DFT results

Q: What does PET-OMat-S (machine-learned potential) give for neutral v_Si (next to 4 Ir, 2 Pt and 2 Si) in IrPtSi₂ (iridium platinum silicide) (#26) (32-atom host supercell, chemical potentials taken from the elemental phases)?
A: The formation enthalpy is 2.60 eV.